Q: What does DFT (LDA) give for In7GaSb8 [P-4m2] (+1.6% uniaxial strain along [110])?
A: The mean atomic volume is 33.2 Å³ per atom.